MgGeO<sub>3</sub> (R3), biaxial ε<sub>∥</sub> = -3.6%, (0001) plane by HSE06+BSE -> refractive index at 589 nm with excitons 1.929 [experiment: unstrained MgGeO3 (phase not stated): refractive index = 1.755 (at 589 nm, middle principal value)]